Computed values

Calculations on the reaction SiHCl3(g) + H* → SiHCl2* + HCl(g) (exchange with a surface group; the two bonds swap partners) at a surface Si atom that is rebonded to a step on hydrogen-passivated silicon (001) 2×1 surface having SB steps with rebonded edge atoms (in-plane supercell area 4.73 nm²) with ωB97M-V//r2SCAN+rVV10 with a CCSD(T) cluster correction (remark: not checked against measurements) yield an adsorption energy before reaction (negative if bound) of -0.43 eV, a reaction energy (from the separated reactants to the separated products) of 0.45 eV, a reaction energy (from the separated reactants to the adsorbed products, before desorption) of 0.23 eV and a desorption energy of the gaseous product of 0.22 eV.